Calculated properties

ωB97M-V/SMD//B3LYP-D4 gives aqueous-phase H2O2 oxidation of the Si-H bond in Si(OH)3-H (multistep oxidation in 1 M etchant with 3 extra explicit solvent waters) (remark: this method missed its lab check; the change with temperature is unreliable) a maximum Gibbs energy rise from the reactants or any minimum to a later transition state at 80 °C of 140.1 kJ/mol and a log₁₀(k_TST/s⁻¹) per bond (80 °C, [etchant] = 1 M) of -7.9.

ωB97M-V/SMD//B3LYP-D4 gives the Si–N bond-breaking reaction between HF2⁻ and a cluster mimicking silicon nitride (Si(NH2)2(OH)-N(SiH3)2) under aqueous conditions (3 additional explicit water molecules, 1 M etchant, associative mechanism) (remark: this method missed its lab check; the change with temperature is unreliable; probably overstates the barrier, as another protonated group would leave first; ωB97M-V's Si-N barriers are far below those from measured etch rates) a maximum Gibbs energy rise from the reactants or any minimum to a later transition state at 80 °C of 61.5 kJ/mol and a log₁₀(k_TST/s⁻¹) per bond (80 °C, [etchant] = 1 M) of 3.8.

ωB97M-V/SMD//B3LYP-D4 predicts that the aqueous cleavage of the Sn-O bond of Sn(OH)3-OIn(OH)2(H2O) (a cluster model of an oxide of In, Ga, Zn or Sn, such as IGZO or ITO) by HF with H3O⁺ (3 further explicit waters, etchant at 1 mol/L, its parts already together, a path on which the metal first binds the new group) (remark: this method missed its lab check; the change with temperature is unreliable; the metal has fewer neighbors than in many solids, so may react far more easily than its film; the metal may hold too few waters; ωB97M-V's barriers on metals are below measured ones; forms with a further bridge, which can be much lower, were left out) has a maximum Gibbs energy rise from the reactants or any minimum to a later transition state at 80 °C of 53.8 kJ/mol and a log10 of the Eyring rate constant per bond (s⁻¹) at 80 °C and 1 M preassociated etchant of 4.9.

ωB97M-V/SMD//B3LYP-D4 predicts that the aqueous cleavage of the Si-O bond of Si(CH3)-O at a corner of the cage Si4O6, whose other corners bear H (a cluster model of a low-k organosilicate) by OH⁻ (3 additional explicit water molecules, 1 M etchant, associative mechanism) (remark: this method missed its lab check; the change with temperature is unreliable) has a maximum Gibbs energy rise from the reactants or any minimum to a later transition state at 80 °C of 62.4 kJ/mol and a log₁₀(k_TST/s⁻¹) per bond (80 °C, [etchant] = 1 M) of 3.6.